La₄CuO₇ (C2/m), P = 20 GPa | r²SCAN | electronic density of states near the Fermi level (within about 0.4 eV) 0.056 states/eV per atom
W₃MoO₁₂ (Pmmm) | r²SCAN (remark: doubtful) | me* 0.26 m_0
Sr₂CaB₂Se₆ (C2/m) | r²SCAN | formation energy per atom -1.3 eV per atom
chalcopyrite copper gallium telluride (I4̄2d) | PET-OMAD-S+D3(BJ) (machine-learned potential) | formation energy per atom -0.1 eV per atom; vs experimental value: formation enthalpy -168.2 kJ/mol, or -0.4358 eV/atom
GaBi4Se7 (P-3m1) | r2SCAN+SOC (remark: doubtful: it includes the strain energy of another functional's geometry) | formation energy per atom -0.3 eV per atom
Ba₄Mg₈SnBiAs₆ (I4̄2m) | r²SCAN | ρ_calc 4.751 g cm⁻³ | average nearest-neighbour interatomic distance 2.897 Å | unit cell dimension a 7.274 Å | unit-cell parameter c 20.10 Å | d_avg (Mg site to first-shell neighbours) 2.809 Å
La₂CoAlO₆ (R3̄) | TASK | hole conductivity effective mass (directional harmonic mean) 3.446 m_0
Nb6CoPt (Pm-3) | mTASK | optical reflectivity at a wavelength of 589 nm 65.34 % | n(589 nm) 3.474 | extinction coefficient k at 589 nm 4.480 | n(193 nm) 1.693 | extinction coefficient k at 193 nm 2.728